First-principles data

At the a collision-limit estimate on CCSD(T)//PBE0-D3(BJ) level, the gas-phase reaction Mg(iPr)2 → Mg(iPr) + iPr (remark: not checked against measurements) shows a log10 of an upper bound on the high-pressure rate constant in s⁻¹ (200 °C) of -4.1, a log10 of an upper bound on the high-pressure rate constant in s⁻¹ (300 °C) of -0.1 and a log10 of an upper bound on the high-pressure rate constant in s⁻¹ (400 °C) of 2.8.

According to a collision-limit estimate on PBE0-D3(BJ), the gas-phase reaction TaF4(NMe2) → TaF4 + NMe2 (remark: not checked against measurements) has a log10 of an upper bound on the high-pressure rate constant in s⁻¹ (200 °C) of -18.4, a log10 of an upper bound on the high-pressure rate constant in s⁻¹ (300 °C) of -11.8 and a log10 of an upper bound on the high-pressure rate constant in s⁻¹ (400 °C) of -7.2.

According to a collision-limit estimate on CCSD(T)//PBE0-D3(BJ), the gas-phase reaction SnHEt3 → SnHEt2 + Et (remark: not checked against measurements) has a log10 of an upper bound on the high-pressure rate constant in s⁻¹ (200 °C) of -10.2, a log10 of an upper bound on the high-pressure rate constant in s⁻¹ (300 °C) of -4.9 and a log10 of an upper bound on the high-pressure rate constant in s⁻¹ (400 °C) of -1.2.

According to a collision-limit estimate on CCSD(T)//PBE0-D3(BJ), the gas-phase reaction Ir(MeCp)(chd) → Ir(MeCp) + chd (chd: 1,3-cyclohexadiene) (remark: not checked against measurements) has a log10 of an upper bound on the high-pressure rate constant in s⁻¹ (200 °C) of -30.9, a log10 of an upper bound on the high-pressure rate constant in s⁻¹ (300 °C) of -21.8 and a log10 of an upper bound on the high-pressure rate constant in s⁻¹ (400 °C) of -15.4.

At the a collision-limit estimate on r2SCAN-D4//PBE0-D3(BJ) level, the gas-phase reaction HfCp2F2 → HfCp2F + F (remark: not checked against measurements) shows a log10 of an upper bound on the high-pressure rate constant in s⁻¹ (200 °C) of -49.2, a log10 of an upper bound on the high-pressure rate constant in s⁻¹ (300 °C) of -37.6 and a log10 of an upper bound on the high-pressure rate constant in s⁻¹ (400 °C) of -29.5.

At the a collision-limit estimate on ωB97M-V//PBE0-D3(BJ) level, the gas-phase reaction AsH2(NCO) → AsH2 + NCO (remark: not checked against measurements) shows a log10 of an upper bound on the high-pressure rate constant in s⁻¹ (200 °C) of -16.0, a log10 of an upper bound on the high-pressure rate constant in s⁻¹ (300 °C) of -10.1 and a log10 of an upper bound on the high-pressure rate constant in s⁻¹ (400 °C) of -6.0.

According to a collision-limit estimate on ωB97M(2)//PBE0-D3(BJ), the gas-phase reaction Cu(OMe) → Cu + OMe (remark: not checked against measurements) has a log10 of an upper bound on the high-pressure rate constant in s⁻¹ (200 °C) of -12.0, a log10 of an upper bound on the high-pressure rate constant in s⁻¹ (300 °C) of -7.2 and a log10 of an upper bound on the high-pressure rate constant in s⁻¹ (400 °C) of -3.8.

According to a collision-limit estimate on ωB97M-V//PBE0-D3(BJ), the gas-phase reaction [W(OEt)5]2 → 2 W(OEt)5 (remark: not checked against measurements; a ground state's spin is unsure) has a log10 of an upper bound on the high-pressure rate constant in s⁻¹ (200 °C) of 3.5, a log10 of an upper bound on the high-pressure rate constant in s⁻¹ (300 °C) of 6.6 and a log10 of an upper bound on the high-pressure rate constant in s⁻¹ (400 °C) of 8.8.

According to a collision-limit estimate on CCSD(T)//PBE0-D3(BJ), the gas-phase reaction GaH2Br → GaH2 + Br (remark: not checked against measurements) has a log10 of an upper bound on the high-pressure rate constant in s⁻¹ (200 °C) of -26.7, a log10 of an upper bound on the high-pressure rate constant in s⁻¹ (300 °C) of -19.2 and a log10 of an upper bound on the high-pressure rate constant in s⁻¹ (400 °C) of -14.0.

According to a collision-limit estimate on PBE0-D3(BJ), the gas-phase reaction AlMeCl2 → AlCl2 + Me (remark: not checked against measurements) has a log10 of an upper bound on the high-pressure rate constant in s⁻¹ (200 °C) of -19.2, a log10 of an upper bound on the high-pressure rate constant in s⁻¹ (300 °C) of -12.7 and a log10 of an upper bound on the high-pressure rate constant in s⁻¹ (400 °C) of -8.1.

At the a collision-limit estimate on ωB97M(2)//PBE0-D3(BJ) level, the gas-phase reaction CdI2 → CdI + I (remark: not checked against measurements) shows a log10 of an upper bound on the high-pressure rate constant in s⁻¹ (200 °C) of -14.3, a log10 of an upper bound on the high-pressure rate constant in s⁻¹ (300 °C) of -8.8 and a log10 of an upper bound on the high-pressure rate constant in s⁻¹ (400 °C) of -4.9.

According to a collision-limit estimate on ωB97M(2)//PBE0-D3(BJ), the gas-phase reaction InH3(OMe2) → InH3 + Me2O (remark: not checked against measurements) has a log10 of an upper bound on the high-pressure rate constant in s⁻¹ (200 °C) of 9.8, a log10 of an upper bound on the high-pressure rate constant in s⁻¹ (300 °C) of 10.9 and a log10 of an upper bound on the high-pressure rate constant in s⁻¹ (400 °C) of 11.7.

At the a collision-limit estimate on r2SCAN-D4//PBE0-D3(BJ) level, the gas-phase reaction PtCl4 → PtCl3 + Cl (remark: not checked against measurements; the functionals disagree widely) shows a log10 of an upper bound on the high-pressure rate constant in s⁻¹ (200 °C) of -6.9, a log10 of an upper bound on the high-pressure rate constant in s⁻¹ (300 °C) of -2.7 and a log10 of an upper bound on the high-pressure rate constant in s⁻¹ (400 °C) of 0.2.

According to a collision-limit estimate on ωB97M-V//PBE0-D3(BJ), the gas-phase reaction LaCl3(PH3) → LaCl3 + PH3 (remark: not checked against measurements) has a log10 of an upper bound on the high-pressure rate constant in s⁻¹ (200 °C) of 10.2, a log10 of an upper bound on the high-pressure rate constant in s⁻¹ (300 °C) of 11.4 and a log10 of an upper bound on the high-pressure rate constant in s⁻¹ (400 °C) of 12.2.

At the a collision-limit estimate on ωB97M(2)//PBE0-D3(BJ) level, the gas-phase reaction PPh3 → PPh2 + Ph (remark: not checked against measurements) shows a log10 of an upper bound on the high-pressure rate constant in s⁻¹ (200 °C) of -18.1, a log10 of an upper bound on the high-pressure rate constant in s⁻¹ (300 °C) of -11.3 and a log10 of an upper bound on the high-pressure rate constant in s⁻¹ (400 °C) of -6.5.

At the a collision-limit estimate on PBE0-D3(BJ) level, the gas-phase reaction AlMe2Et → AlMeEt + Me (remark: not checked against measurements) shows a log10 of an upper bound on the high-pressure rate constant in s⁻¹ (200 °C) of -19.2, a log10 of an upper bound on the high-pressure rate constant in s⁻¹ (300 °C) of -12.8 and a log10 of an upper bound on the high-pressure rate constant in s⁻¹ (400 °C) of -8.3.